DFT results

When the band of the Si-H stretch of SiH bonded to three Si (2 modes per cell) at the reacting site before the step Si-H* + SiMe3Cl → Si-SiMe3* + HCl on Si(100)-(2×1), with one H on each dimer atom (1.2 nm² cell) is calculated with GGA-PBEsol (remark: not checked against measurements; rough, from few k-points), the infrared intensity (per cell, summed over both in-plane directions) is 38 km/mol.
When the band of the umbrella of CH3 bonded to N (2 modes per cell) at the reacting site after the step O-H* + Mo(NtBu)2(NMe2)2 → O-Mo(NtBu)2(NMe2)* + HNMe2 on hydroxylated α-cristobalite SiO₂(101) (single silanols, 4.9 OH/nm²) (slab model with a cell area of 1.6 nm²) is calculated with rev-vdW-DF2 (remark: not checked against measurements; the product may have lower forms), the infrared intensity (per cell, field normal to the surface) is 0.6 km/mol.